First-principles data

According to a collision-limit estimate on ωB97M-V//PBE0-D3(BJ), the gas-phase reaction Pd(guan)2 → Pd(guan) + guan (guan: N,N'-diisopropyl-2-dimethylamidoguanidinato) (remark: not checked against measurements) has a log10 of an upper bound on the high-pressure rate constant in s⁻¹ (200 °C) of -13.7, a log10 of an upper bound on the high-pressure rate constant in s⁻¹ (300 °C) of -7.4 and a log10 of an upper bound on the high-pressure rate constant in s⁻¹ (400 °C) of -3.0.
According to a collision-limit estimate on CCSD(T)//PBE0-D3(BJ), the gas-phase reaction MoF5(SMe) → MoF5 + SMe (remark: not checked against measurements) has a log10 of an upper bound on the high-pressure rate constant in s⁻¹ (200 °C) of 4.6, a log10 of an upper bound on the high-pressure rate constant in s⁻¹ (300 °C) of 7.2 and a log10 of an upper bound on the high-pressure rate constant in s⁻¹ (400 °C) of 8.9.
According to a collision-limit estimate on PBE0-D3(BJ), the gas-phase reaction MgCp(SH) → MgCp + SH (remark: not checked against measurements) has a log10 of an upper bound on the high-pressure rate constant in s⁻¹ (200 °C) of -22.1, a log10 of an upper bound on the high-pressure rate constant in s⁻¹ (300 °C) of -15.4 and a log10 of an upper bound on the high-pressure rate constant in s⁻¹ (400 °C) of -10.7.
At the a collision-limit estimate on r²SCAN-D4//PBE0-D3(BJ) level, the gas-phase reaction InBr3(NMe3) → InBr3 + NMe3 (remark: not checked against measurements) shows a log10 of an upper bound on the high-pressure rate constant in s⁻¹ (200 °C) of 3.7, a log10 of an upper bound on the high-pressure rate constant in s⁻¹ (300 °C) of 6.3 and a log10 of an upper bound on the high-pressure rate constant in s⁻¹ (400 °C) of 8.2.